Computed values

formula, case, method, remark, BDE(0 K) [eV]
the gas-phase dissociation Si(CF3)3 → Si(CF3)2 + CF3, -, PBE0-D3(BJ)//ωB97X-D3(BJ), not checked against measurements, 2.38
the gas-phase dissociation YCl2I → YClI + Cl, -, r2SCAN-D4//ωB97X-D3(BJ), not checked against measurements, 5.35
the gas-phase dissociation ZrMeF3 → ZrMeF2 + F, -, r2SCAN-D4//ωB97X-D3(BJ), not checked against measurements, 6.84
gas-phase dissociation MoCp2Me2 → MoCpMe2 + Cp, -, r2SCAN-D4//ωB97X-D3(BJ), not checked against measurements; a ground state's spin is unsure, 3.43
unimolecular decomposition of MoH(CO)₂(g) to Mo(CO)₂(g) and H(g), -, CCSD(T)//ωB97X-D3(BJ), not checked against measurements; some of this molecule's thresholds have a large triples correction; a ground state's spin is unsure, 2.82
unimolecular decomposition of BeBr₂(g) to BeBr(g) and Br(g), -, ωB97M-V//ωB97X-D3(BJ), not checked against measurements, 4.86
the gas-phase dissociation ZnCl(OPh) → Zn(OPh) + Cl, -, B2GP-PLYP-D3(BJ)//ωB97X-D3(BJ), not checked against measurements, 4.37
the gas-phase dissociation RuI4 → RuI3 + I, -, ωB97M-V//ωB97X-D3(BJ), "not checked against measurements; includes a large, rough spin-orbit shift", 1.49
gas-phase dissociation AlF3(py) → AlF3 + pyridine, py: pyridine, r2SCAN-D4//ωB97X-D3(BJ), not checked against measurements, 1.89
gas-phase dissociation ZrEtCl → ZrCl + C2H5, -, PBE0-D3(BJ)//ωB97X-D3(BJ), not checked against measurements; a ground state's spin is unsure, 2.90
homolytic cleavage of the In–H bond in gaseous InH, -, B2GP-PLYP-D3(BJ)//ωB97X-D3(BJ), not checked against measurements, 2.37
gas-phase dissociation MePO3H2 → CH3PO2OH + H, parent molecule: methylphosphonic acid, r2SCAN-D4//ωB97X-D3(BJ), not checked against measurements, 4.42
unimolecular decomposition of GaFBr₂(g) to GaBr₂(g) and F(g), -, ωB97M-V//ωB97X-D3(BJ), not checked against measurements, 5.08
the gas-phase dissociation PO(OMe) → P(OMe) + O, -, CCSD(T)//ωB97X-D3(BJ), not checked against measurements, 7.12
unimolecular decomposition of IrO₂Br₂(g) to IrOBr₂(g) and O(g), -, CCSD(T)//ωB97X-D3(BJ), not checked against measurements; some of this molecule's thresholds have a large triples correction, 3.29
gas-phase dissociation Sn(CH2tBu)Cl3 → SnCl3 + CH2tBu, -, PBE0-D3(BJ)//ωB97X-D3(BJ), not checked against measurements, 2.77
gas-phase dissociation SeH(OEt) → Se(OEt) + H, -, CCSD(T)//ωB97X-D3(BJ), not checked against measurements, 2.98
the gas-phase dissociation YH2(OH) → YH2 + OH, -, B2GP-PLYP-D3(BJ)//ωB97X-D3(BJ), not checked against measurements, 5.63
the gas-phase dissociation InF2(OH) → InF2 + OH, -, B2GP-PLYP-D3(BJ)//ωB97X-D3(BJ), not checked against measurements, 3.38
the gas-phase dissociation Ti(NEtMe)2 → Ti(NEtMe) + NEtMe, -, PBE0-D3(BJ)//ωB97X-D3(BJ), not checked against measurements; a ground state's spin is unsure, 3.45
gas-phase dissociation RhCp(PF3) → RhCp + PF3, -, PBE0-D3(BJ)//ωB97X-D3(BJ), not checked against measurements; a ground state's spin is unsure, 1.93
gas-phase dissociation MoCl2(OMe) → MoCl(OMe) + Cl, -, PBE0-D3(BJ)//ωB97X-D3(BJ), not checked against measurements, 4.21
the gas-phase dissociation Ni(CO)3(N2) → Ni(CO)3 + N2, -, r2SCAN-D4//ωB97X-D3(BJ), not checked against measurements, 0.49
the gas-phase dissociation W(PF3) → W + PF3, -, PBE0-D3(BJ)//ωB97X-D3(BJ), "not checked against measurements; includes a large, rough spin-orbit shift; a ground state's spin is unsure", 1.01
the gas-phase dissociation SiH2(SMe2) → SiH(SMe2) + H, -, B2GP-PLYP-D3(BJ)//ωB97X-D3(BJ), not checked against measurements, 3.16
gas-phase dissociation Co(NMe2)2 → Co(NMe2) + NMe2, -, B2GP-PLYP-D3(BJ)//ωB97X-D3(BJ), not checked against measurements; a ground state's spin is unsure, 3.18
gas-phase dissociation InH(OtBu) → In(OtBu) + H, -, B2GP-PLYP-D3(BJ)//ωB97X-D3(BJ), not checked against measurements, 0.74
gas-phase dissociation Rh(acac)(chd) → Rh(chd) + acac, "acac: acetylacetonato, chd: 1,3-cyclohexadiene", PBE0-D3(BJ)//ωB97X-D3(BJ), not checked against measurements, 4.46
gas-phase dissociation PH2Et → PHEt + H, -, CCSD(T)//ωB97X-D3(BJ), not checked against measurements, 3.45
gas-phase dissociation WF5(OEt) → WF5 + OEt, -, PBE0-D3(BJ)//ωB97X-D3(BJ), not checked against measurements; a structure keeps a stray imaginary mode, 3.79
unimolecular decomposition of BF₃(OH₂)(g) to BF₂(OH₂)(g) and F(g), -, PBE0-D3(BJ)//ωB97X-D3(BJ), not checked against measurements, 7.16
the gas-phase dissociation InBr3(C2H4) → InBr2(C2H4) + Br, -, B2GP-PLYP-D3(BJ)//ωB97X-D3(BJ), not checked against measurements, 3.29